Calculated properties

LDA (VWN) predicts that SnGe3 in P3m1 (+1.5% biaxial strain in the (11-20) plane) has a computed band gap E_g of 0.00 eV.
PBEsol predicts that rhombohedral MnHgTe₂ in R3m, #160 (fixed CdMnTe₂ cell) has a computed band gap E_g of 0.00 eV.